DFT results

Compound; Space group; Case; Functional; Remark; Result
magnesium sesquicarbide (Mg₂C₃); C2/m, No. 12; phosphorus at the carbon position (P_C) (5-fold site), 1 in 24; PBEsol+D3(BJ); doubtful: it includes the strain energy of another functional's geometry; substitution energy E_sub 1.03 eV
sodium zinc arsenate (NaZnAsO₄); I4̄, No. 82; (100) surface, 5.1 Å film; HSE; -; ionization potential (IP) 7.17 eV
TaNbSnTe6; Cm; -; optB86b-vdW; doubtful: it includes the strain energy of another functional's geometry; excess enthalpy over a mechanical mixture of C2/m Ta₂SnTe₆ and C2/m Nb₂SnTe₆ -0.434 meV atom⁻¹
Y₃AuZn₂; P3̄m1, No. 164; -; PET-OMat-S (machine-learned potential); -; volume per atom 23.0 Å³ per atom